At the GW (G0W0@PBE) level, Li2SnN2 (No. 164) shows a calculated band gap of 2.92 eV.
At the BEEF-vdW level, HfSnPtS6 (No. 149) shows a volume of 24.2 Å3/atom.
At the HSE level, Na2LaBiTe4 (No. 10) shows a harmonic mean of the directional hole effective masses of 0.383 mₑ.
According to r²SCAN, Be2Zn (Fd-3m) has a D(E) averaged from about 0.2 eV below to about 0.2 eV above EF of 0.118 states/eV per atom, an isotropically averaged Drude plasma energy of 5.027 eV and a direction-averaged resistivity scaling figure of merit (ρ0λ) of 18.74 10⁻¹⁶ Ω m².
At the MS1 level, Ti2MoCu (No. 123) shows a D(E) averaged from about 0.2 eV below to about 0.2 eV above EF of 0.974 states/eV per atom and an average Fermi velocity of 3.339 10⁵ m/s.
According to r²SCAN, GaAlN2 (R3m) (+1% biaxial strain in the (0001) plane) has a lattice strain perpendicular to the (0001) planes of -0.380 %.
At the r²SCAN level, MgY2ScN (P4/mmm) shows a ρ0 × λ (∥ c) of 25.00 10⁻¹⁶ Ω m².
At the r²SCAN level, Ga4AlPSb4 (No. 160) (remark: without LO-TO splitting) shows a highest optical phonon frequency at Γ of 348 1/cm.